DFT results

## Ni3Si [Pm-3m], Bi_Ni center
r²SCAN results
remark: not checked against measurements
heat of solution of bismuth (references: bulk Bi and bulk Ni): 4.36 eV

## Nb4N3 [I4/mmm], F at a vacancy trap on the Nb sublattice, lowest in energy of the symmetry-distinct Nb sites, F coordination: 5 Nb + 12 N, incl. vacancy formation, reference states: gaseous F2 for F, pure element for the removed Nb
r²SCAN results
remark: not checked against measurements
heat of solution without zero-point correction: -1.59 eV
E_sol (with ZPE): -1.58 eV